Simulation summary

| Crystal | Symmetry | System | Method | Result |
|---|---|---|---|---|
| 3R-copper(I) gallium oxide | - | under uniaxial strain of +1.6% in the [0001] direction, other dimensions fixed | GGA-PBEsol | energy relative to the unstrained cell 3.985 meV/atom; uniaxial stress, positive in tension 7.560 GPa |
| GaBa2SbO6 | Fm-3m | - | HSE06 hybrid DFT | calculated smallest direct gap 2.255 eV; shear modulus (Hill average) 88.87 GPa; Young's modulus (Hill average) 224.8 GPa; elastic constant C11 231.0 GPa; elastic constant C12 123.4 GPa; elastic constant C44 124.4 GPa |
| Ga3Cu2Ca | P6/mmm | - | BEEF-vdW | volume 17.6 Å³/atom |
| GaFe2Ge | Fm-3m | - | GGA-PBEsol | elastic constant C44 90.13 GPa; Poisson's ratio (Hill average) 0.315; longitudinal speed of sound in a polycrystal 5.962 km/s; transverse speed of sound in a polycrystal 3.097 km/s; elastic Debye temperature 457.3 K |